First-principles data

| compound | system | theory | remark | result |
|---|---|---|---|---|
| In-Ga-O in the amorphous phase (In:Ga at. ratio 1:2) | Ga atom (bonded to 4 O; 3.74 Å from the defect) at interstitial H (charge +1; as a hydroxyl; nearest metals Ga at 2.5 Å, In at 2.9 Å, In at 2.9 Å, Ga at 3.0 Å and Ga at 3.2 Å) | r2SCAN | not checked against measurements; a learned potential made the glass; the structure isn't a minimum in HSE06; without the cell's charged background, about 0.2 eV higher per unit of positive charge; with the core hole its sign may differ | initial-state Ga 1s binding-energy shift (relative to its element's mean in the defect-free film) 0.39 eV; initial-state Ga 1s binding-energy shift (relative to the same atom without the defect) 0.04 eV |
| B in an interstitial site at the Ru(0001)/B20 CoSi(001) coincidence interface | solute coverage 1 atom per 0.96 nm², 5:15 coincidence cell, 11.6° rotation, Ru strained 2.5% and -1.4% | r2SCAN | not checked against measurements; an idealized interface, with no sites tried inside the Ru; r2SCAN probably overstates its magnetism; the host has moments that may be an artifact; the interface was relaxed in a higher electronic state; the conductor would break within itself first | free-surface segregation energy from an interstitial site in bulk CoSi (negative if bound) (solute on the CoSi fracture surface) -2.02 eV |